{"formula": "trigonal Nb2W3Mo4", "sg": "P-3m1", "case": "+1% (0001) biaxial strain, out-of-plane dimension fixed", "xc": "PET-MAD-S 1.6 (machine-learned potential)", "remark": "without LO-TO splitting", "highest-frequency Γ mode without LO–TO splitting [cm⁻¹]": 214}
{"formula": "tetragonal PbSe2", "sg": "I4/mcm", "xc": "SevenNet-l3i5 (machine-learned potential)", "volume [Å3/atom]": 28}
{"formula": "rhombohedral VN2S6", "sg": "R3", "case": "under biaxial strain of +1.5% in the (0001) plane", "xc": "PBEsol+DMFT", "theoretical band gap E_g [eV]": 0.0}
{"formula": "TiMoC2", "sg": "R3m", "xc": "HSE12s", "electronic DOS in a window of about ±0.2 eV centered on the Fermi energy [states/eV per atom]": 0.036}